Simulation summary

P_Si–V_O in zircon-type hafnium orthosilicate (charge -1, atom: Hf with 7 O at 1.99 to 2.36 Å, 2.3 Å from the defect) was studied in HSE06 ΔSCF on r2SCAN geometries (remark: such values missed their lab check, which had only other elements; the frozen core may make Hf's shifts 10 to 20% too large), where its Hf 4f XPS chemical shift relative to the defect-free host equals -0.93 eV.